m-hafnium(IV) oxide, Sn-Sc pair (Sn_{Hf}–Sc_{Hf}), 0 charge state, S = 1/2, symmetry close to C1 by HSE06 → spin population summed over all Hf atoms -0.03 electrons, spin population summed over all O atoms 1.04 electrons, spin population summed over all Sc atoms -0.01 electrons, spin population summed over all Sn atoms 0.00 electrons
hafnium zirconate in Pc, Rh replacing Hf (Rh_{Hf}), polar orthorhombic phase, alternating Hf/Zr (001) layers, charge state -2, S = 1/2, approximately C1 symmetry by PBEsol on HSE06 geometries → spin population summed over all Hf atoms 0.01 electrons, spin population summed over all O atoms 0.22 electrons, spin population summed over all Rh atoms 0.76 electrons, spin population summed over all Zr atoms 0.01 electrons